Simulation summary

Pd$_{12}$Bi$_3$Sb (P4/mmm) was studied in r2SCAN meta-GGA, where its shortest Pd–Pd bond length equals 2.82 Å, its NN Pd–Sb separation equals 2.82 Å and its NN Pd–Bi separation equals 2.89 Å. Within r2SCAN meta-GGA, Mg$_2$Pd$_4$In$_3$ (P$\bar{3}$m1) is found to have a mean Bader basin volume V$_{Bader}$ of Mg of 5.8 Å^3, a mean Bader basin volume V$_{Bader}$ of Pd of 22.0 Å^3 and a mean Bader basin volume V$_{Bader}$ of In of 19.2 Å^3. Be$_2$SnSiAs$_4$ (I$\bar{4}$) was studied in r2SCAN meta-GGA, where its principal component of the electric field gradient at the tin site equals -0.54 ×10²¹ V/m², its asymmetry parameter η of the Sn EFG tensor equals 0.00, its principal component of the electric field gradient at the silicon site equals 0.45 ×10²¹ V/m², its asymmetry parameter η of the Si EFG tensor equals 0.00, its principal component of the electric field gradient at the arsenic site equals -18.3 ×10²¹ V/m² and its asymmetry parameter η of the As EFG tensor equals 0.60. Ba$_3$Rh$_2$IrO$_9$ (R$\bar{3}$m) was studied in r2SCAN meta-GGA, where its average QTAIM charge of Ba equals 1.63 e, its average QTAIM charge of Rh equals 1.51 e, its average QTAIM charge of Ir equals 1.72 e and its average QTAIM charge of O equals -1.07 e.